DFT results

DFT (r2SCAN) gives CaAl4 in Fmmm a volume of 21.0 Å³ per atom.

DFT (LDA) gives MnFe4Pt4Ni in P4mm (remark: not the ground state) a DOS within ~0.4 eV of E_F of 1.127 states/eV per atom, a spin polarization around the Fermi energy of -5.22 % and a highest spin magnetic moment among all atomic sites of 2.622 μB.

vdW-DF2 gives a (100) slab of TiVAs in P4/nmm (10.6 Å slab) (remark: doubtful: it includes the strain energy of another functional's geometry) an E_surf of 1.55 J/m^2.

DFT (LDA) predicts that substitutional Sn on the Ge site (10-fold site) in LaGe5 in Immm (1 out of 20) has a DOS within ~0.4 eV of E_F of 0.405 states/eV per atom.

DFT-PBEsol gives BaSi2 in C2/m a DOS within ~0.2 eV of E_F of 0.371 states/eV per atom.

EAM (force field) predicts that Mg4Pt2PdAg in R-3m has a volume of 18.1 Å³ per atom.

AM05 gives ε-FeSi in P213 a calculated highest occupied to lowest unoccupied eigenvalue gap of 0.135 eV.

DFT (r2SCAN) gives a (11-20) slab of Ru in R-3m (5.4 Å slab) an average nearest-neighbor distance of 2.554 Å, a film thickness measured between the outermost atomic centers of 3.799 Å and a shortest interatomic contact of 2.551 Å.

DFT (r2SCAN) gives a (100) slab of MnAg3Se4 in I-42m (11.7 Å slab) an E_surf of 0.25 J/m^2.

DFT (r2SCAN) predicts that Sb substituting for Pb in Tl2Pb2Se3 in P-1 (1 in 8) has a calculated width of the largest electronic gap close to E_F of 0.241 eV and a calculated highest occupied to lowest unoccupied eigenvalue gap of 0.000 eV.

r2SCAN+rVV10 predicts that substitutional Te on the Hf site in cotunnite HfO2 (1 out of 8) has a ΔE_sub of 8.98 eV.

TASK predicts that a (110) slab of Mg2C in Fm-3m (15.3 Å slab) has an ionization potential (IP) of 3.75 eV.

PET-OMat-S (machine-learned potential) predicts that Ta2Ti2Mo5 in Fmm2 has an incompressibility of 196 GPa.

LAK gives a neutral Li interstitial in GeSi11 in C222 (24-atom cell, Ge-rich) (remark: doubtful: it includes the strain energy of another functional's geometry) a formation enthalpy of 0.78 eV.

rev-vdW-DF2 predicts that I substituting for S in a sheet of WSTe (1 in 12) has a calculated width of the largest electronic gap close to E_F of 0.980 eV and a calculated highest occupied to lowest unoccupied eigenvalue gap of 0.000 eV.

DFT (r2SCAN) gives a (001) slab of MgRh4Se8 in F-43m (10.4 Å slab) an electron work function of 5.61 eV.